LAK gives CsIBr6 in #12 a calculated smallest direct gap of 1.553 eV.
HSE06+D3(BJ) predicts that C4H9Cl2F3O3PTeSb in P21/c has a calculated smallest direct gap of 3.733 eV, a hole mass (harmonic mean over directions) of 3.046 m_e, a shear modulus (Hill average) of 5.89 GPa, a Young's modulus (Hill average) of 15.33 GPa and a Poisson's ratio (Hill average) of 0.301.